Relaxed structures from a DFT study of interstitial Au at the 90° Shockley partial in Si (Fd-3m)

They can include metastable forms and reference structures, such as a clean host or a free molecule. Learned potentials proposed many of the starting structures, and made any amorphous part.

The defect in the dipole's cell (AuSi576, net moment 1 μB), relaxed in r2SCAN:
577
Lattice="18.8602 -18.9094 0.0129 21.0645 18.9094 -0.0214 0 0 15.3992" pbc="T T T"
Si 19.656 -16.15 0.028
Si 21.841 -15.348 0.026
Si 15.077 -12.994 0.02
Si 21.744 -12.991 0.018
Si 17.298 -12.201 0.021
Si 23.928 -12.162 0.015
Si 10.548 -9.861 0.021
Si 17.264 -9.836 0.016
Si 23.9 -9.821 0.01
Si 19.489 -9.053 0.014
Si 19.517 -6.692 0.013
Si 26.125 -6.701 -0.001
Si 8.259 -5.883 0.013
Si 15.069 -5.896 0.008
Si 21.744 -5.904 0.009
Si 28.338 -5.935 0.021
Si 28.38 -3.59 0.027
Si 8.185 -3.511 0.002
Si 15.165 -3.53 0.006
Si 21.845 -3.545 0.009
Si 3.683 -2.76 0.025
Si 17.438 -2.756 0.006
Si 24.079 -2.756 -0.001
Si 17.734 -0.406 0.014
Si 1.102 0.398 0.045
Si 19.971 0.398 -0.004
Si 20.256 2.748 0.007
Si 34.023 2.711 0.026
Si 7.345 2.789 0.004
Si 13.746 2.894 0.017
Si 29.336 3.428 0.036
Si 22.506 3.542 0.007
Si 15.954 3.606 0.007
Si 36.234 3.55 0.011
Si 29.364 5.827 0.02
Si 16.017 5.941 0.009
Si 22.617 5.9 0.005
Si 31.609 6.65 0.005
Si 18.227 6.711 0.003
Si 24.862 6.675 0.007
Si 24.893 9.042 0.005
Si 11.644 9.061 -0.01
Si 18.248 9.058 0.006
Si 13.849 9.826 0.023
Si 20.458 9.845 0.002
Si 27.128 9.826 0.016
Si 20.424 12.2 0.002
Si 27.103 12.202 0.004
Si 16.02 12.939 -0.006
Si 22.633 12.992 -0.001
Si 22.54 15.35 -0.001
Si 18.105 16.131 -0.005
Si 30.593 -2.853 0.148
Si 3.362 -0.4 0.091
Si 7.633 0.426 0.075
Si 13.825 12.159 0.054
Si 13.349 0.613 0.264
Si 31.133 -0.608 0.646
Si 11.136 0.616 1.256
Si 33.33 -0.606 1.673
Si 11.719 -3.424 1.808
Si 10.582 2.867 1.762
Si 16.332 -16.146 1.948
Si 18.533 -15.345 1.95
Si 18.428 -12.989 1.943
Si 25.028 -12.961 1.925
Si 13.899 -12.255 1.942
Si 20.635 -12.199 1.94
Si 13.893 -9.862 1.933
Si 20.599 -9.843 1.935
Si 27.188 -9.822 1.907
Si 16.133 -9.063 1.942
Si 29.405 -9.099 1.925
Si 9.43 -9.039 1.946
Si 22.806 -9.044 1.935
Si 29.399 -6.78 1.93
Si 16.165 -6.687 1.943
Si 22.832 -6.694 1.932
Si 9.434 -6.636 1.933
Si 18.411 -5.908 1.939
Si 25.047 -5.912 1.924
Si 11.686 -5.823 1.872
Si 25.134 -3.561 1.925
Si 18.513 -3.544 1.941
Si 33.744 -2.896 1.934
Si 20.763 -2.753 1.93
Si 14.055 -2.701 1.91
Si 21.039 -0.401 1.914
Si 27.6 -0.431 1.876
Si 23.31 0.388 1.863
Si 37.72 0.402 1.925
Si 23.619 2.737 1.918
Si 4.085 2.759 1.94
Si 16.965 2.756 1.937
Si 32.734 3.387 1.936
Si 19.191 3.547 1.934
Si 25.914 3.486 1.913
Si 6.235 3.606 1.909
Si 12.715 3.73 1.922
Si 32.722 5.803 1.924
Si 19.297 5.903 1.93
Si 25.989 5.864 1.921
Si 12.737 6.036 1.931
Si 14.952 6.739 1.934
Si 21.522 6.696 1.929
Si 8.345 6.765 1.863
Si 28.267 9.027 1.939
Si 14.955 9.065 1.943
Si 21.556 9.055 1.93
Si 17.153 9.848 1.932
Si 23.781 9.843 1.928
Si 17.117 12.191 1.932
Si 23.756 12.208 1.928
Si 19.309 12.987 1.926
Si 25.979 13.006 1.93
Si 19.211 15.338 1.92
Si 21.398 16.141 1.921
Si 21.09 18.5 1.934
Si 31.591 -6.014 2.017
Si 4.835 -3.537 1.954
Si 27.35 -2.789 1.952
Si 7.058 -2.707 1.96
Si 14.528 -0.373 2.01
Si 4.489 0.412 2.009
Si 16.744 0.402 1.961
Si 30.382 2.644 2.024
Si 28.251 6.626 1.958
Si 31.57 -3.69 2.079
Si 6.8 -0.34 2.112
Si 29.798 0.337 2.3
Si 11.235 -0.342 3.464
Si 34.254 0.338 3.679
Si 9.474 3.682 3.697
Si 26.089 -9.073 3.839
Si 12.776 -9.031 3.849
Si 26.089 -6.746 3.848
Si 12.791 -6.631 3.827
Si 21.841 -3.552 3.85
Si 24.067 -2.762 3.844
Si 10.659 -2.648 3.756
Si 24.287 -0.408 3.822
Si 36.568 -0.416 3.79
Si 26.507 0.365 3.772
Si 33.99 2.705 3.832
Si 13.686 2.783 3.829
Si 22.521 3.538 3.843
Si 36.215 3.532 3.84
Si 22.629 5.901 3.848
Si 9.453 6.006 3.765
Si 24.877 6.68 3.844
Si 24.911 9.056 3.847
Si 27.147 12.25 3.849
Si 22.519 15.34 3.846
Si 18.105 16.146 3.843
Si 19.656 -16.148 3.873
Si 21.84 -15.344 3.874
Si 15.068 -13.011 3.862
Si 21.738 -12.994 3.865
Si 17.291 -12.214 3.865
Si 23.93 -12.197 3.859
Si 10.547 -9.869 3.865
Si 23.89 -9.854 3.856
Si 17.263 -9.85 3.861
Si 19.488 -9.062 3.86
Si 19.518 -6.702 3.857
Si 28.304 -6.046 3.85
Si 15.053 -5.87 3.865
Si 21.742 -5.908 3.855
Si 8.322 -5.803 3.866
Si 28.323 -3.74 3.856
Si 34.811 -3.608 3.887
Si 15.124 -3.493 3.871
Si 8.311 -3.389 3.857
Si 3.655 -2.769 3.869
Si 17.417 -2.743 3.867
Si 3.34 -0.408 3.876
Si 17.717 -0.393 3.921
Si 1.108 0.403 3.854
Si 13.431 0.426 3.902
Si 19.987 0.396 3.87
Si 20.269 2.748 3.854
Si 26.983 2.693 3.875
Si 7.301 2.891 3.86
Si 15.902 3.555 3.858
Si 29.357 5.821 3.914
Si 15.993 5.907 3.86
Si 31.608 6.636 3.856
Si 18.208 6.69 3.854
Si 11.645 6.771 3.852
Si 18.236 9.041 3.854
Si 11.639 9.09 3.857
Si 13.857 9.812 3.875
Si 20.445 9.838 3.854
Si 27.15 9.858 3.855
Si 13.84 12.133 3.904
Si 20.412 12.194 3.852
Si 16.016 12.958 3.866
Si 22.62 12.983 3.85
Si 30.457 -2.877 4.01
Si 29.322 3.421 3.971
Si 7.711 0.601 4.127
Si 29.896 -0.625 4.498
Si 9.912 0.607 5.128
Si 27.689 -0.625 5.514
Si 10.45 2.851 5.631
Si 11.709 -3.434 5.741
Si 33.41 -0.423 5.709
Si 37.696 0.395 5.713
Si 8.359 6.744 5.715
Si 21.104 18.509 5.75
Si 16.309 -16.154 5.789
Si 18.516 -15.357 5.795
Si 18.417 -12.998 5.793
Si 25.026 -12.948 5.798
Si 13.943 -12.206 5.786
Si 20.625 -12.21 5.791
Si 20.587 -9.854 5.787
Si 13.916 -9.83 5.773
Si 27.193 -9.833 5.759
Si 22.794 -9.064 5.78
Si 29.399 -9.07 5.792
Si 9.429 -9.044 5.79
Si 16.151 -9.048 5.784
Si 16.179 -6.681 5.779
Si 22.812 -6.718 5.781
Si 29.392 -6.75 5.798
Si 9.433 -6.644 5.787
Si 31.599 -6.011 5.835
Si 18.423 -5.907 5.781
Si 25.021 -5.95 5.773
Si 11.681 -5.831 5.765
Si 4.82 -3.554 5.783
Si 25.077 -3.614 5.773
Si 18.527 -3.548 5.779
Si 27.285 -2.906 5.758
Si 20.775 -2.754 5.777
Si 33.693 -2.788 5.79
Si 7.029 -2.71 5.774
Si 14.016 -2.694 5.819
Si 21.054 -0.404 5.787
Si 4.326 0.406 5.825
Si 16.587 0.408 5.846
Si 23.29 0.4 5.766
Si 23.595 2.749 5.778
Si 4.086 2.77 5.786
Si 16.954 2.75 5.785
Si 19.189 3.539 5.777
Si 25.869 3.522 5.778
Si 32.862 3.513 5.786
Si 6.241 3.627 5.803
Si 12.662 3.585 5.756
Si 12.705 5.929 5.763
Si 19.296 5.898 5.778
Si 25.973 5.889 5.78
Si 32.786 5.885 5.776
Si 14.917 6.697 5.785
Si 21.524 6.686 5.774
Si 28.229 6.665 5.808
Si 14.936 9.037 5.8
Si 21.556 9.046 5.774
Si 28.258 9.05 5.787
Si 17.143 9.821 5.78
Si 23.782 9.831 5.774
Si 17.116 12.164 5.779
Si 23.752 12.196 5.771
Si 19.303 12.989 5.775
Si 25.973 12.991 5.773
Si 19.211 15.346 5.772
Si 21.401 16.145 5.772
Si 31.572 -3.692 5.879
Si 6.533 -0.376 5.886
Si 14.265 -0.333 5.948
Si 30.64 2.676 5.873
Si 31.216 0.364 6.133
Si 9.817 -0.374 7.312
Si 26.751 0.323 7.521
Si 10.409 -2.682 7.599
Si 24.435 -0.416 7.632
Si 34.512 0.394 7.595
Si 9.468 3.675 7.59
Si 9.444 5.997 7.642
Si 19.649 -16.151 7.72
Si 21.835 -15.351 7.722
Si 15.078 -12.989 7.718
Si 21.74 -12.994 7.716
Si 17.299 -12.199 7.719
Si 23.924 -12.167 7.713
Si 10.549 -9.857 7.716
Si 17.264 -9.834 7.714
Si 23.895 -9.828 7.709
Si 19.489 -9.053 7.712
Si 26.101 -9.05 7.684
Si 12.787 -9.049 7.7
Si 12.815 -6.665 7.676
Si 19.516 -6.692 7.711
Si 26.113 -6.714 7.698
Si 28.324 -5.955 7.718
Si 8.259 -5.884 7.712
Si 15.07 -5.894 7.706
Si 21.743 -5.906 7.707
Si 28.35 -3.617 7.72
Si 34.795 -3.619 7.697
Si 8.186 -3.511 7.701
Si 15.167 -3.529 7.705
Si 21.844 -3.546 7.706
Si 3.682 -2.76 7.722
Si 17.44 -2.755 7.705
Si 24.077 -2.76 7.696
Si 17.736 -0.406 7.713
Si 36.718 -0.408 7.672
Si 1.094 0.396 7.73
Si 19.974 0.398 7.694
Si 20.259 2.747 7.705
Si 27.018 2.682 7.662
Si 34.031 2.732 7.714
Si 7.344 2.789 7.704
Si 13.746 2.895 7.718
Si 29.325 3.434 7.713
Si 22.509 3.541 7.705
Si 15.955 3.606 7.707
Si 36.242 3.556 7.705
Si 29.366 5.832 7.717
Si 16.017 5.942 7.71
Si 22.618 5.9 7.704
Si 11.648 6.74 7.683
Si 18.227 6.712 7.704
Si 24.863 6.674 7.707
Si 31.61 6.656 7.696
Si 24.894 9.042 7.704
Si 11.643 9.062 7.69
Si 18.248 9.058 7.706
Si 13.848 9.828 7.725
Si 20.457 9.846 7.699
Si 27.129 9.826 7.716
Si 20.424 12.201 7.696
Si 27.104 12.202 7.703
Si 16.013 12.951 7.695
Si 22.632 12.993 7.697
Si 22.539 15.351 7.695
Si 18.097 16.136 7.696
Si 30.559 -2.899 7.827
Si 3.357 -0.4 7.782
Si 7.634 0.426 7.774
Si 13.821 12.161 7.756
Si 13.349 0.613 7.964
Si 31.053 -0.655 8.279
Si 11.137 0.616 8.957
Si 33.311 -0.621 9.308
Si 11.72 -3.425 9.508
Si 10.581 2.867 9.462
Si 16.338 -16.142 9.645
Si 18.537 -15.344 9.647
Si 18.428 -12.988 9.642
Si 25.026 -12.962 9.625
Si 13.916 -12.234 9.644
Si 20.634 -12.201 9.639
Si 13.903 -9.847 9.633
Si 20.595 -9.846 9.635
Si 27.185 -9.823 9.607
Si 16.14 -9.053 9.642
Si 22.802 -9.051 9.635
Si 29.403 -9.099 9.626
Si 9.431 -9.04 9.645
Si 29.393 -6.781 9.632
Si 16.169 -6.68 9.643
Si 22.822 -6.704 9.632
Si 9.435 -6.636 9.633
Si 18.415 -5.904 9.638
Si 25.034 -5.929 9.624
Si 11.687 -5.823 9.571
Si 25.112 -3.583 9.625
Si 18.516 -3.542 9.64
Si 33.721 -2.899 9.649
Si 20.766 -2.752 9.629
Si 14.056 -2.701 9.609
Si 27.518 -0.479 9.572
Si 21.042 -0.401 9.612
Si 23.313 0.386 9.562
Si 37.731 0.408 9.608
Si 23.62 2.735 9.617
Si 4.081 2.758 9.637
Si 16.967 2.756 9.637
Si 32.771 3.447 9.628
Si 19.193 3.547 9.633
Si 25.914 3.484 9.613
Si 6.231 3.605 9.608
Si 12.714 3.731 9.622
Si 19.298 5.902 9.629
Si 25.991 5.862 9.62
Si 32.736 5.855 9.624
Si 12.737 6.038 9.631
Si 14.951 6.741 9.635
Si 21.523 6.696 9.628
Si 8.344 6.764 9.563
Si 28.269 9.025 9.638
Si 14.953 9.068 9.645
Si 21.556 9.055 9.627
Si 23.782 9.843 9.627
Si 17.152 9.85 9.63
Si 17.116 12.194 9.629
Si 23.756 12.208 9.626
Si 19.312 12.982 9.621
Si 25.98 13.006 9.628
Si 19.217 15.331 9.611
Si 21.401 16.141 9.618
Si 21.096 18.501 9.625
Si 31.585 -6.011 9.719
Si 4.835 -3.537 9.652
Si 27.322 -2.825 9.651
Si 7.058 -2.707 9.659
Si 14.529 -0.373 9.71
Si 4.484 0.412 9.704
Si 16.746 0.402 9.661
Si 30.326 2.671 9.73
Si 28.252 6.624 9.659
Si 31.544 -3.686 9.78
Si 6.796 -0.341 9.81
Si 29.706 0.31 9.96
Au 32.066 1.055 10.662
Si 11.235 -0.342 11.164
Si 9.472 3.682 11.397
Si 26.088 -9.074 11.54
Si 26.087 -6.748 11.55
Si 12.793 -6.63 11.527
Si 24.064 -2.767 11.547
Si 10.659 -2.649 11.456
Si 24.278 -0.412 11.527
Si 36.666 -0.441 11.502
Si 34.378 0.348 11.456
Si 26.492 0.361 11.483
Si 13.687 2.783 11.528
Si 22.523 3.537 11.543
Si 36.26 3.556 11.549
Si 22.63 5.901 11.547
Si 9.453 6.007 11.465
Si 24.877 6.679 11.543
Si 24.911 9.056 11.546
Si 20.414 12.192 11.55
Si 27.147 12.25 11.548
Si 22.621 12.983 11.549
Si 22.521 15.34 11.544
Si 18.127 16.122 11.543
Si 19.655 -16.147 11.574
Si 21.84 -15.344 11.574
Si 15.082 -12.992 11.565
Si 21.738 -12.994 11.565
Si 17.302 -12.204 11.566
Si 23.929 -12.197 11.559
Si 10.548 -9.865 11.568
Si 23.889 -9.855 11.557
Si 17.269 -9.841 11.562
Si 19.492 -9.058 11.56
Si 12.778 -9.028 11.55
Si 19.519 -6.7 11.558
Si 28.301 -6.045 11.554
Si 15.054 -5.868 11.566
Si 21.742 -5.908 11.556
Si 8.322 -5.804 11.566
Si 28.315 -3.738 11.564
Si 21.84 -3.553 11.552
Si 34.819 -3.603 11.588
Si 15.126 -3.492 11.571
Si 8.311 -3.389 11.557
Si 3.657 -2.768 11.568
Si 17.419 -2.742 11.567
Si 3.34 -0.407 11.574
Si 17.72 -0.393 11.621
Si 1.109 0.403 11.552
Si 13.431 0.426 11.602
Si 19.991 0.396 11.571
Si 20.272 2.747 11.554
Si 26.972 2.691 11.579
Si 34.032 2.746 11.563
Si 7.299 2.891 11.559
Si 15.903 3.555 11.557
Si 29.357 5.82 11.616
Si 15.994 5.907 11.559
Si 31.61 6.643 11.564
Si 18.209 6.689 11.553
Si 11.645 6.773 11.552
Si 18.237 9.04 11.551
Si 11.639 9.093 11.558
Si 13.856 9.82 11.577
Si 20.446 9.836 11.553
Si 27.151 9.857 11.555
Si 13.839 12.143 11.607
Si 16.019 12.961 11.563
Si 30.446 -2.865 11.718
Si 29.298 3.421 11.693
Si 7.707 0.601 11.826
Si 29.876 -0.616 12.214
Si 9.91 0.607 12.826
Si 27.671 -0.626 13.231
Si 10.449 2.85 13.329
Si 11.709 -3.434 13.441
Si 33.45 -0.433 13.445
Si 37.733 0.4 13.433
Si 8.359 6.746 13.415
Si 16.324 -16.152 13.5
Si 18.527 -15.355 13.503
Si 18.421 -12.996 13.495
Si 25.026 -12.946 13.498
Si 13.948 -12.2 13.489
Si 20.628 -12.208 13.492
Si 20.588 -9.853 13.489
Si 13.918 -9.826 13.474
Si 27.195 -9.83 13.46
Si 22.795 -9.063 13.481
Si 29.4 -9.066 13.493
Si 9.428 -9.044 13.493
Si 16.153 -9.045 13.484
Si 16.18 -6.679 13.48
Si 22.812 -6.718 13.482
Si 29.396 -6.744 13.5
Si 9.433 -6.644 13.489
Si 25.021 -5.951 13.475
Si 31.6 -5.997 13.539
Si 18.423 -5.906 13.482
Si 11.681 -5.831 13.466
Si 4.82 -3.554 13.483
Si 25.076 -3.617 13.477
Si 18.527 -3.548 13.48
Si 27.283 -2.906 13.469
Si 20.775 -2.753 13.479
Si 33.707 -2.797 13.494
Si 7.028 -2.71 13.473
Si 14.016 -2.695 13.519
Si 21.053 -0.404 13.491
Si 4.323 0.406 13.527
Si 16.587 0.408 13.545
Si 23.289 0.4 13.472
Si 16.955 2.75 13.484
Si 23.592 2.749 13.481
Si 4.085 2.771 13.487
Si 19.189 3.539 13.476
Si 25.865 3.522 13.482
Si 32.871 3.528 13.501
Si 6.241 3.628 13.503
Si 12.661 3.584 13.455
Si 12.705 5.929 13.462
Si 19.296 5.899 13.477
Si 25.973 5.889 13.479
Si 32.79 5.895 13.485
Si 14.917 6.696 13.484
Si 21.524 6.686 13.473
Si 28.229 6.663 13.509
Si 14.937 9.036 13.498
Si 21.556 9.047 13.474
Si 28.258 9.049 13.488
Si 17.144 9.818 13.477
Si 23.782 9.831 13.473
Si 17.12 12.16 13.475
Si 23.751 12.196 13.471
Si 19.309 12.98 13.477
Si 25.973 12.991 13.472
Si 19.223 15.334 13.477
Si 21.409 16.144 13.473
Si 21.129 18.509 13.461
Si 31.574 -3.673 13.586
Si 6.531 -0.376 13.586
Si 14.265 -0.334 13.647
Si 30.649 2.674 13.577
Si 31.241 0.364 13.845
Si 9.816 -0.374 15.011
Si 26.757 0.329 15.236
Si 10.408 -2.682 15.298
Si 24.439 -0.413 15.338
Si 34.528 0.374 15.334
Si 9.468 3.675 15.289
Si 9.444 5.997 15.342
Si 12.785 -9.051 15.4
Si 26.107 -9.041 15.385
Si 12.813 -6.666 15.377
Si 34.808 -3.637 15.393
Si 36.735 -0.412 15.375
Si 27.023 2.689 15.363
Si 11.648 6.739 15.382
